Computed values

monoclinic SnPtS4 (space group P2/m), -2% biaxial strain in the (001) plane by GW (G0W0 from PBE) → calculated smallest direct gap 1.691 eV